{"formula": "rutile GeO2", "sg": "P42/mnm", "case": "Au on Ge's site, charge 0, spin 1/2, about C2h symmetry, nucleus: Ge with 6 O at 1.82 to 1.93 Å, 2.94 Å from the atom with the most spin, mean of 2 alike", "xc": "HSE06", "quadrupole coupling eQVzz/h of ⁷³Ge [MHz]": -26.1, "field-gradient asymmetry η": 0.68, "net spin on the atom (in its Voronoi cell) [electrons]": -0.001, "net s spin on the atom (in its PAW sphere) [electrons]": -0.002}